non-crystalline InGaZnO4, O atom (neighbours Ga at 1.86 Å (which has 3 O), Ga at 1.86 Å (4 O), In at 2.33 Å (5 O), Zn at 2.45 Å (5 O); 2.56 Å from the defect) at an O vacancy (charge +1; the missing O was bonded to 2 In and 1 Ga; nearest metals In at 1.7 Å, Ga at 1.9 Å, In at 2.3 Å, Ga at 3.7 Å and Ga at 3.7 Å) | HSE06 on r2SCAN geometries (remark: not checked against measurements; a learned potential made the glass; this form is never the stable one in HSE06) | A_iso(¹⁷O) -56.0 MHz | principal value of A(¹⁷O) with the smallest magnitude -46.9 MHz | principal value of A(¹⁷O) with the second-largest magnitude -47.1 MHz | ¹⁷O hyperfine coupling A_zz (largest-magnitude principal value) -74.1 MHz